First-principles data

When Mn2FeSbO6 (R3) is calculated with r2SCAN+U, the volume is 11.4 Å³/atom. When CaMgOsH6 (F-43m) is calculated with r2SCAN, the volume is 9.3 Å³/atom. We ran r2SCAN on Rb2W2O7 (P21/c) and found that its volume is 15.5 Å³/atom. We ran HSE06 on BaSrS2 (R-3m) and found that its volume is 30.1 Å³/atom. When Pd5InSb (P4/mmm) is calculated with r2SCAN, the volume is 17.3 Å³/atom. We ran r2SCAN+rVV10 on Hg5As2I4 (I-4) and found that its volume is 34.6 Å³/atom. We ran r2SCAN on TiRh6B4 (P-6m2) and found that its volume is 11.2 Å³/atom. We ran r2SCAN+rVV10 on Cs2CaF4 (I4/mmm) and found that its volume is 20.9 Å³/atom. When Nb2In7C (R-3m) is calculated with r2SCAN, the volume is 21.8 Å³/atom. When LiIn2Se3I (Cm) is calculated with r2SCAN+rVV10, the volume is 29.6 Å³/atom. When ThHf2W2Al18 (Fd-3m) is calculated with r2SCAN, the volume is 16.9 Å³/atom. We ran r2SCAN+rVV10 on Tl2BeCl4 (Pnma) and found that its volume is 25.5 Å³/atom. When LuAlO3 (R3c) is calculated with r2SCAN, the volume is 10.0 Å³/atom. When LaNiC2 (Amm2) is calculated with r2SCAN+rVV10, the volume is 13.8 Å³/atom. When LiZrPt2 (P63/mmc) is calculated with r2SCAN, the volume is 16.6 Å³/atom. When LiAlTiO4 (P4122) is calculated with r2SCAN, the volume is 9.7 Å³/atom. When Tc2H (P-31m) is calculated with r2SCAN, the volume is 10.1 Å³/atom. We ran r2SCAN on PtBe5 (F-43m) and found that its volume is 8.8 Å³/atom. When Li2PdH4 (Cmce) is calculated with r2SCAN, the volume is 9.2 Å³/atom. When NaPd3Tl6 (P6/mmm) is calculated with r2SCAN, the volume is 23.9 Å³/atom. We ran r2SCAN on Ta2Nb (P-3m1) and found that its volume is 18.0 Å³/atom. We ran r2SCAN+rVV10 on KAlSiTe4 (I222) and found that its volume is 35.2 Å³/atom. We ran HSE06 on K2AgSbS3 (Cm) and found that its volume is 30.1 Å³/atom. We ran r2SCAN on ZrTiTc (I4mm) and found that its volume is 17.8 Å³/atom.